According to LAK, As2BaHg2 (I4/mmm) (uniaxially strained by +1.2% along [110]) has a near-Fermi-level density of states (DOS, window half-width ≈ 0.2 eV) of 0.314 states/eV per atom.